First-principles data

| Formula | Symmetry | System | Functional | Result |
|---|---|---|---|---|
| Mg2HgZn3Te6 | No. 156 | - | hybrid DFT (HSE06) | calculated smallest direct gap 1.377 eV; hole mass (harmonic mean over directions) 0.301 m_e |
| Mg6ZnO7 | I4/mmm | +2.4% biaxial strain in the (110) plane | DFT (r2SCAN) | calculated smallest direct gap 4.207 eV |
| Cs2LiAg3F6 | No. 5 | - | hybrid DFT (HSE06) | calculated smallest direct gap 3.225 eV |
| Ra2MgCaSe4 | No. 10 | same cell size and shape as Ba2MgCaSe4 | M06-SX | calculated smallest direct gap 2.661 eV |